DFT results

Co at the coincidence-site interface formed by Mo(110) and 3C-SiC(111) with Si termination, one impurity atom per 0.84 nm², near-coincidence match of 6:5 surface cells, in-plane rotation 19.5°, misfit accommodated by straining SiC 2.3% and 0.2%; RPBE (remark: not checked against measurements; an idealized interface, with no sites tried inside the SiC); segregation energy at the most stable site, relative to a substitutional site in bulk Mo (negative = favorable segregation): -0.54 eV